hexagonal BaFeO3, La dopant on a Ba site (La_Ba) (site 2 of 2), 1 in 6
functional: PBEsol
substitution energy: -2.08 eV

tetragonal In4 Sb3 Se1 (space group No. 121), Ge dopant on a Sb site (Ge_Sb) (site 2 of 2), 1 in 12
functional: PBEsol
substitution energy: -0.27 eV

tetragonal ditantalum silicide (space group No. 140), Mn dopant on a Si site (Mn_Si), 1 in 8
functional: HSE06
remark: doubtful: it includes the strain energy of another functional's geometry
substitution energy: 2.91 eV

trigonal Na1 O8 Rb3 W2 (space group No. 164), Se dopant on an O site (Se_O) (2-fold site), 1 in 24
functional: OFR2
remark: doubtful: it includes the strain energy of another functional's geometry
substitution energy: 2.72 eV

trigonal C1 N4 Nb1 W4 (space group No. 156), B dopant on a N site (B_N) (site 2 of 4), 1 in 16
functional: optPBE-vdW
remark: doubtful: it includes the strain energy of another functional's geometry
substitution energy: -1.36 eV

tetragonal Ge1 P1 Ru2 Y1 (space group No. 107), Ni dopant on a Ru site (Ni_Ru), 1 in 10
functional: PBEsol
substitution energy: 0.30 eV

BaPdTe (space group P63/mmc), Y substituting for Ba, 1 in 8
functional: AM05
remark: doubtful: it includes the strain energy of another functional's geometry
substitution energy: 1.27 eV

monoclinic La4 Ru1 Zn2 (space group No. 12), Ni dopant on a Ru site (Ni_Ru), 1 in 4
functional: HSE06
remark: doubtful: it includes the strain energy of another functional's geometry
substitution energy: 0.67 eV

rhombohedral Ba2 La1 O6 Ru1 (space group No. 148), In dopant on a Ru site (In_Ru), 1 in 4
functional: r2SCAN
remark: not the ground state
substitution energy: 1.90 eV

trigonal Co7 Cu1 Ta3 Ti1 (space group No. 156), Fe dopant on a Co site (Fe_Co) (next to 6 Co), 1 in 21
functional: r2SCAN
remark: doubtful
substitution energy: 0.22 eV

orthorhombic Ga4 Pt3 Y2 Zn1 (space group No. 21), Au dopant on a Pt site (Au_Pt) (4-fold site), 1 in 9
functional: optB88-vdW
remark: doubtful: it includes the strain energy of another functional's geometry
substitution energy: 0.75 eV

Pd5Al3 (space group Pbam), Sn substituting for Al (8-fold site), 1 in 12
functional: HSE06
substitution energy: 1.46 eV